Simulation summary

formula & space group & functional & formation energy [eV/atom] & experiment \\
\hline
Cs$_{2}$TlCl$_{6}$ & Fm$\bar{3}$m & r2SCAN+rVV10 & -1.49 & - \\
Sc$_{4}$Ru$_{7}$SiAs$_{5}$ & Amm2 & DFT (r2SCAN) & -0.87 & - \\
CsFeO$_{2}$ & P4$_{1}$2$_{1}$2 & r2SCAN+U & -1.78 & - \\
phenakite-type Li$_{2}$BeF$_{4}$ & - & r2SCAN+rVV10 & -3.35 & formation enthalpy = -2272.7 kJ/mol (hexagonal, 298 K) \\
KOsNBr$_{4}$ & P4/nmm & DFT (PBE) & -0.53 & - \\
Ga$_{5}$P$_{6}$H$_{3}$ & P1 & DFT (r2SCAN) & -0.33 & - \\
K2Au2In & Immm & DFT (r2SCAN) & -0.32 & - \\
Ba$_{2}$Pd$_{2}$Sn & Fdd2 & DFT (r2SCAN) & -0.76 & - \\